Calculated properties

Compound & System & Theory & Remark & ⁶⁷Zn C_Q [MHz] \\
\hline
amorphous gallium-zinc oxide (1:5 Ga:Zn) & Zn atom (bonded to 4 O; 3.94 Å from the defect) at an O vacancy holding one H (charge +1; as H on metal; the missing O was bonded to 1 Ga and 3 Zn; nearest metals Ga at 1.7 Å, Zn at 2.0 Å, Zn at 2.3 Å, Zn at 2.4 Å and Zn at 3.4 Å) & LAK on r2SCAN geometries & such values missed their lab check; a learned potential made the glass & -19.5 \\